When non-crystalline Si19.4Al10.8Zr3.7B3.4O52.6N10 is calculated with r²SCAN+rVV10 (remark: a learned potential made the glass), the harmonic vibrational heat capacity per unit mass at 500 K is 0.902 J g⁻¹ K⁻¹ and the harmonic vibrational heat capacity per unit mass at 600 K is 0.958 J g⁻¹ K⁻¹.
We ran r²SCAN+rVV10 on non-crystalline Hf-La-Zr-O (cation ratio Hf:La:Zr = 61:31:8) (remark: a learned potential made the glass; this method failed its lab check; its conductivities tend to be low) and found that its Allen-Feldman thermal conductivity at 100 K is 0.406 W m-1 K-1, its Allen-Feldman thermal conductivity at 150 K is 0.549 W m-1 K-1, its Allen-Feldman thermal conductivity at 200 K is 0.653 W m-1 K-1, its Allen-Feldman thermal conductivity at 250 K is 0.726 W m-1 K-1, its Allen-Feldman thermal conductivity at 400 K is 0.838 W m-1 K-1 and its Allen-Feldman thermal conductivity at 500 K is 0.872 W m-1 K-1.
We ran r²SCAN with HSE06's shift on non-crystalline gallium-germanium-tellurium (16 at.% Ga, 18 at.% Ge and 66 at.% Te) (remark: a learned potential made the glass; this method failed a lab check: Tauc gap, between like materials) and found that its calculated optical band gap Eg from the Tauc plot is 0.589 eV.
When non-crystalline antimony-tellurium-selenium-sulfur (39 at.% Sb, 14 at.% Te, 28 at.% Se and 19 at.% S) is calculated with r²SCAN+rVV10 (remark: a learned potential made the glass), the average Z*(S) is -2.51 e, the average Z*(Sb) is 3.44 e, the average Z*(Se) is -2.32 e and the average Z*(Te) is -1.84 e.